r²SCAN run on HfSn3Se8 (space group Cmmm, no. 65), at p = 1.5 GPa finished: cell parameter a = 10.32 Å, lattice parameter b = 11.32 Å, c = 5.213 Å, density = 6.362 g/cm³, average nearest-neighbour interatomic distance = 2.788 Å, average Se-site bond length (4 nearest neighbors) = 2.865 Å
PBE+D3(BJ) run on WSSe (space group Cm, no. 8) finished: cell parameter a = 25.62 Å, lattice parameter b = 3.216 Å, c = 5.565 Å, density = 8.748 g/cm³, average nearest-neighbour interatomic distance = 2.449 Å, ∠(a, c) of the conventional cell = 102.4 deg
PET-OMat-S (machine-learned potential) run on Ag7Mg (space group P-6m2, no. 187) finished: bulk modulus B_0 = 84 GPa
DFT-LDA run on ScGaAl2O6 (space group R3, no. 146), (10-10) in-plane biaxial strain of +1.2% finished: cell volume per atom = 9.5 A^3/atom